Simulation summary

With GGA-PBE, we obtain for In3P2As (space group I-4m2) a calculated band gap of 0.31 eV. Calculations on rock-salt CsCl (space group Fm-3m) with HSE06@PBE yield a calculated band gap of 6.27 eV. When CsCl (Pm-3m) is measured, the band gap is 8.3 eV. Calculations on rock-salt sodium chloride (space group Fm-3m) ((001)-plane biaxial strain: +1.5%) with HSE yield a calculated band gap of 6.50 eV. In experiments on unstrained NaCl (Fm-3m), the band gap is 8.9 eV. Calculations on wurtzite zinc oxide ((0001)-plane biaxial strain: -2.25%) with DFT-LDA yield a calculated band gap of 0.78 eV. Measurements on unstrained ZnO (hexagonal, P63mc) find a band gap of 3.3 eV.